Computed values

Sr3Ba2Ge2N6 (C2/c, No. 15), temperature: 300 by Boltzmann equation in PET-MAD, on a structure that the potential relaxed and DFT didn't -> average lattice thermal conductivity at 300 K from the Boltzmann transport equation with a machine-learned potential 1.53 W/m-K, maximum directional lattice thermal conductivity κ_lat at T = 300 K (BTE with MLIP force constants) 1.67 W/m-K, Boltzmann-transport lattice thermal conductivity κl along the poorest-conducting direction at 300 K from a machine-learned force field 1.43 W/m-K, highest-to-lowest directional ratio of lattice thermal conductivity κl at 300 K obtained by solving the BTE with a machine learning potential (MLP) 1.17, MLIP-BTE average κ_lat at 300 K with no isotope scattering 1.54 W/m-K, average phonon linewidth-to-frequency ratio at 300 K from the Boltzmann transport equation with a machine-learned interatomic potential 2.50 %